the aqueous equilibrium [Co(H2O)6]²⁺ + C7H5O2⁻ ⇌ [Co(C7H5O2)(H2O)5]⁺ + H2O (ligand, in any protonation state: benzoate) was studied in ωB97M-V/C-PCM//B3LYP-D4 with no outer waters (remark: the same calculation in ωB97M-V/SMD missed its lab check), where its base-10 logarithm of the binding constant K at 25 °C equals 11.3. the aqueous equilibrium [Sr(H<sub>2</sub>O)<sub>9</sub>]²⁺ + C<sub>10</sub>H<sub>12</sub>N<sub>2</sub>O<sub>8</sub>⁴⁻ ⇌ [Sr(C<sub>10</sub>H<sub>12</sub>N<sub>2</sub>O<sub>8</sub>)(H<sub>2</sub>O)<sub>3</sub>]²⁻ + 6 H<sub>2</sub>O (ligand, in any protonation state: ethylenediaminetetraacetate) was studied in ωB97M-V/SMD//B3LYP-D4 with no outer waters (remark: this method missed its lab check; the method's mean absolute error on like measurements is 9.3 log units), where its base-10 logarithm of the binding constant K at 25 °C equals 25.8 and its standard Gibbs free energy change for the reaction at 25 °C equals -147.2 kJ/mol. Within ωB97M-V/C-PCM//B3LYP-D4 with no outer waters, the aqueous equilibrium [Zn(C5H7O2)(H2O)4]⁺ + C5H7O2⁻ ⇌ [Zn(C5H7O2)2(H2O)2] + 2 H2O (ligand, in any protonation state: acetylacetonate) (remark: the same calculation in ωB97M-V/SMD missed its lab check) is found to have a base-10 logarithm of the binding constant K at 25 °C of 14.4. the aqueous equilibrium [Ir(H2O)6]³⁺ + C3H4N2 ⇌ [Ir(C3H4N2)(H2O)5]³⁺ + H2O (ligand, in any protonation state: pyrazole) was studied in r²SCAN-D4/SMD//B3LYP-D4 with 12 explicit outer waters (remark: the same calculation in ωB97M-V/SMD missed its lab check; the method's mean absolute error on like measurements is 2.9 log units), where its base-10 logarithm of the binding constant K at 25 °C equals 10.8.